Computed values

crystal, symmetry, method, density of states within about 0.2 eV of the Fermi energy [states/eV per atom]
HfCr3C2N2, C2/m, MS-PBEl, 0.373